Calculated properties

a Hf₂N₄Zr₃(10-10) slab (P-3m1) (t_film = 5.6 Å) was studied in r2SCAN+SOC, where its density of states within about 0.2 eV of the Fermi level equals 0.708 states/eV per atom.
Co₂Fe₂Mn₂SiSn (P-4m2) was studied in r²SCAN (remark: doubtful: it includes the strain energy of another functional's geometry), where its energy of mixing from Mn4Co2SnSi and Fe4Co2SnSi in the P-4m2 structure equals 11.21 meV/atom.
Within LAK, CaPtAs (P-6m2) (remark: doubtful) is found to have a density of states within about 0.4 eV of the Fermi level of 0.386 states/eV per atom.
Within r2SCAN+D4, a neutral Na vacancy (site 3 of 3) in FH₄Na₅ (R-3m) (supercell of 30 atoms) is found to have a net spin moment of the cell of 1 μB and a largest spin moment on one atom of 0.143 μB.
IrP₂ (P2₁/c) was studied in r2SCAN+D3(BJ)-ATM, where its calculated smallest direct gap equals 1.707 eV.
Within HSE, Na3LiBe4Sb4 (I4mm) is found to have an energy of mixing from NaBeSb and LiBeSb in the P4/nmm structure of 9.249 meV/atom.
Within HSEsol, Al₃IrMg₂ (P6₃/mmc) is found to have a density of states within about 0.4 eV of the Fermi level of 0.329 states/eV per atom.
Within HSE, a Cd₃S₂Se₃Zn₂(11-20) slab (R3m) (t_film = 8.2 Å) is found to have a calculated band gap of 2.58 eV.
Within DFT-LDA, S on the O site (next to 2 Ti) in BaO₃Ti (Amm2) (site fraction 1/24) is found to have a calculated widest gap near the Fermi level of 2.079 eV and a calculated gap between filled and empty levels of 2.079 eV. In the lab, BaO3Ti (P4mm) shows a band gap of 3.3 eV (n-type).
an As₂CuYb(100) slab (P4/nmm) (t_film = 5.8 Å) was studied in r2SCAN+SOC, where its density of states within about 0.2 eV of the Fermi level equals 2.339 states/eV per atom.
The (110) surface of Ta3Nb4Mn (P4/mmm) (6.8 Å film) was studied in r²SCAN (remark: doubtful: the cells may be in different spin or electronic states, so their differences needn't come from the stated change), where its work function equals 4.60 eV.
Within GGA-PBEsol, S on the I site (4-fold site) in monoclinic EuI₂ (site fraction 1/16) is found to have a substitution energy of 0.02 eV.